Simulation summary

Q: What does ωB97X-D3(BJ) give for the gas-phase silylation TS for Al(CH₃)₂Cl + Si₂Cl₆ → Al(SiCl₃)(CH₃)Cl + SiCl₃CH₃ (singlet path)?
A: The distance between the Al and C atoms of the bond being broken is 2.05 angstrom, the bond order (Mayer) of the Al–C bond undergoing cleavage is 0.68, the d(Si–Si) of the breaking bond is 2.34 angstrom, the breaking Si···Si Mayer bond order is 0.89, the Al···Si separation in the nascent bond is 3.35 angstrom and the Mayer bond order of the forming Al-Si bond is 0.00.